Simulation summary

harmonic transition-state theory on rev-vdW-DF2 run on reaction MoO(acac)2(OH)* → MoO2(acac)2* + H* on Mo(111), acac: acetylacetonate (remark: this method missed its lab check on barriers; the barrier may be far too high, as the path may not begin at the reactant's lowest pose) finished: log10 of the reverse reaction rate per site in s⁻¹ at unit coverages and 300 °C = 1.4